Calculated properties

According to DD-PBE0 on HSE06 geometries, Al-site Si (Si_Al) in θ-Al2O3 (C2/m) (charge 0, spin 1/2, on the Al site with 4 O at a mean 1.77 Å, about C1 symmetry, nucleus: Al with 6 O at 1.86 to 2.00 Å, 3.29 Å from the atom with the most spin) (remark: this charge is never the stable one) has a ²⁷Al quadrupolar coupling constant of 2.60 MHz and a spin density integrated over the atom's Voronoi cell of 0.010 electrons.